Calculated properties

reaction Ru(Me-amd)2(CO)2* + O* → Ru(CH3NC(CH3)NCH2)(Me-amd)(CO)2* + OH* on Ru(0001), Me-amd: N,N'-dimethylacetamidinate
functional: r2SCAN+rVV10//rev-vdW-DF2
remark: this method puts whole depositions too far uphill
energy of reaction with all species adsorbed separately: -0.90 eV

methyl-terminated amorphous SiO₂ with residual OH (2.8 Si-CH₃ and 1.4 OH per nm²), a model of SiOCH, reaction O-H* + Si(nBu)(OH)3 → O-Si(nBu)(OH)2* + H2O (Si(nBu)(OH)3 = butyltrihydroxysilane), simulation cell cross-section 1.45 nm²
functional: ωB97M-V//r2SCAN+rVV10
remark: not checked against measurements; one patch of a glass that a learned potential made; the slab may have a lower form
reaction energy with the products still adsorbed, referenced to the separated reactants: -0.80 eV
net reaction energy with reactants and products at infinite separation: -0.54 eV
reaction energy including product desorption, relative to the separated reactants, with the surface annealed: -0.68 eV
product desorption energy: 0.26 eV

the reaction CH3OH* + Br* → CH3O* + HBr* on Mo(110)
functional: rev-vdW-DF2
remark: not checked against measurements
energy of reaction with all species adsorbed separately: 0.98 eV

reaction (Cp)* → CHCHCHCHCH* on Rh(111) precovered with 4.0 CO per nm², cell cross-section 1.01 nm^2
functional: r2SCAN+rVV10//rev-vdW-DF2
remark: not checked against measurements; the slab's lower magnetic state isn't used
energy of reaction with all species adsorbed separately: 0.45 eV

amorphous HfO2 with 6.7 OH per nm², reaction [C6H13S]* + HfCl4 → Cl* + [C6H13S]HfCl3 at a full inhibitor layer of hexanethiol (bound by HexSH + OH* → C6H13S* + H2O; 4.2 per nm²), 1.19 nm² cell
functional: optB88-vdW//r2SCAN+rVV10
remark: not checked against measurements; one patch of a glass that a learned potential made; other bonds change too; the separated products may be too high
net reaction energy with reactants and products at infinite separation: 0.57 eV

clean (110) surface of tungsten, reaction MoCl5 → MoCl4* + Cl* at a full inhibitor layer of butylphosphonic acid (bound by BuPO3H2 → PC4H10O3* + ½ H2; 5.4 per nm²), simulation cell cross-section 1.48 nm²
functional: rev-vdW-DF2//r2SCAN+rVV10
remark: not checked against measurements; a product has no bond to the surface, and might desorb; other bonds change too
reaction energy with the products still adsorbed, referenced to the separated reactants: -1.08 eV

reaction of adsorbed Mo(NH₂)Cl with adsorbed H to produce adsorbed Mo(NH₂) and HCl on the Mo/N-terminated (001) surface of β-Mo₂N
functional: rev-vdW-DF2
remark: this method puts whole depositions too far uphill; the program warned about an electronic state
energy of reaction with all species adsorbed separately: 2.66 eV